Computed values

- TiTaW2Mo4 (space group P4/mmm): r2SCAN meta-GGA density of states within about 0.2 eV of the Fermi level 0.552 states/eV per atom
- gamma-molybdenum monocarbide, (10-10) biaxial strain, ε = +3%: DFT (PBEsol) density of states within about 0.2 eV of the Fermi level 0.227 states/eV per atom, mean Fermi velocity 5.209 10⁵ m/s, energy relative to the unstrained cell 43.45 meV/atom, mean in-plane stress, positive in tension 21.93 GPa
- Mn2Fe4Al3In3 (space group I4/mmm): TM net magnetic moment 1.00 μB/atom
- Na2CuAg3Cl6 (space group C2): PET-OMat-S (machine-learned potential) formation energy -1.02 eV/atom
- ScMnFe4 (space group F-43m): HSE06 hybrid DFT net magnetic moment 2.39 μB/atom
- YInSSe (space group R3m): PET-OMat-S (machine-learned potential) lowest optical phonon at the zone centre (negative if imaginary) 46.17 cm⁻¹
- In2BAl2Sb5 (space group Imm2): r2SCAN meta-GGA volume 29.0 Å³/atom
- TiCo5S6 (space group P-31m): DFT (PBEsol) (remark: doubtful: the cell and its end members may not have kept one structure) energy of mixing from TiS and CoS in the P63/mmc structure 29.79 meV/atom
- Sr3Ga2Se6 (space group I4/mmm): DFT-LDA volume 26.0 Å³/atom
- Sc3YO (space group Pm-3m), at 0.5 GPa: PBEsol+SOC density of states within about 0.2 eV of the Fermi level 1.455 states/eV per atom
- AuPAs (space group P3m1): SevenNet-l3i5 (machine-learned potential) formation energy 0.11 eV/atom
- CoAuIn3 (space group P3m1): MACE-MPA-0 (machine-learned potential) bulk modulus 86 GPa
- rhombohedral Ni3Se2 (space group R32): PBEsol+DMFT largest lasting moment of a d shell in the paramagnet 0.098 μB, largest instantaneous moment of a d shell 1.022 μB, mass enhancement of the quasiparticles 1.562
- BaTiN2 (space group I-42d), at 20 GPa: PBEsol+DMFT largest lasting moment of a d shell in the paramagnet 0.039 μB, largest instantaneous moment of a d shell 1.388 μB
- SnSi3 (space group P3m1), -3% uniaxial strain along [0001]: r2SCAN meta-GGA (remark: doubtful: the gap is so narrow that the bands may be crossed or inverted) calculated smallest direct gap 0.184 eV
- SnPbHgO2Cl2 (space group Cm): MACE-MPA-0 (machine-learned potential) bulk modulus 23 GPa
- GaAl3Sb4 (space group Amm2): r2SCAN meta-GGA lowest optical phonon at the zone centre (negative if imaginary) 49.19 cm⁻¹
- ScMo5 (space group C2/m): vdW-DF3-opt1 density of states within about 0.2 eV of the Fermi level 0.684 states/eV per atom
- Cd4ZnTe5 (space group R3m): PET-MAD-S 1.6+D3(BJ) (machine-learned potential) bulk modulus 41 GPa
- Ba2SrV2O8 (space group R-3m): HSE06 hybrid DFT calculated band gap 5.48 eV
- Y3Ag4InO8 (space group R-3m): DFT (PBEsol) (remark: without LO-TO splitting) highest zone-center phonon frequency 603 cm-1
- Sc2O2Te (space group P-3m1): DFT (PBEsol) (remark: without LO-TO splitting) highest zone-center phonon frequency 469 cm-1
- Pd2AgZn (space group Fm-3m): MS2 volume 14.7 Å³/atom
- VNi5 (space group P4/mmm): TM formation energy -0.06 eV/atom